DFT results

AlCNW (#156), (11-20) surface, film 9.4 angstroms in thickness by PBE -> work function 4.13 eV
AlS (aluminum sulfide), Ge(Al) in a sheet, site fraction 1/18 by LDA -> work function 4.19 eV
Cu, (110) surface, film 7.5 angstroms in thickness by PBE -> work function 4.47 eV [measured: work function 4.7 eV (fcc, (110) face)]
FeB-type SiZr, (100) surface, film 10.4 angstroms in thickness by r2SCAN -> work function 2.53 eV
NbPSe (Immm), (001) surface, 6.2 Å film by LDA -> work function 5.14 eV
ReCoP (Pnma), (010) surface, 3.8 Å film by PBE -> work function 5.08 eV
ZrN (P63/mmc), (10-10) surface, 10.9 Å film by PBE -> work function 3.21 eV [measured: ZrN (Fm-3m): work function 3.9 eV]
Pt3Zn intermetallic, thin (111)-oriented layer, ca. 9 Å thick, outermost zinc exchanged for lithium by PBE -> work function 4.90 eV
Cr2Tl intermetallic (#139), (100) surface, film 6.1 angstroms in thickness by PBE (remark: doubtful) -> work function 4.28 eV
Ir2Co3 intermetallic (#71), (001) surface, film 6.5 angstroms in thickness by LDA -> work function 4.90 eV
Fe2SeTe (Pmmn), (100) surface, 3.9 Å film by PBEsol -> work function 4.50 eV
silver subfluoride (Ag2F) (P-3m1), (11-20) surface, 4.6 Å film by PBE -> work function 4.43 eV
NbO2 (niobium oxide) (#88), (110) surface, film 10.3 angstroms in thickness by PBE -> work function 3.82 eV
HfTiN (hafnium titanium nitride) (#65), (100) surface, film 10.4 angstroms in thickness by PBEsol -> work function 3.66 eV
Au3AgIn intermetallic (#156), (11-20) surface, film 6.9 angstroms in thickness by LDA -> work function 4.91 eV
NbSe2, sheet by optB88-vdW -> work function 5.66 eV